According to r²SCAN, bromine trapped by the carbon vacancy in TaC in Fm-3m (Br with 6 Ta and 12 C neighbors) has a ħω_min of the three Br normal modes (frozen host) of 30 meV, a second-lowest of the three local vibrational mode energies of Br (host atoms fixed) of 30 meV and an energy of the highest of the three local vibrational modes of Br in a frozen host lattice of 30 meV.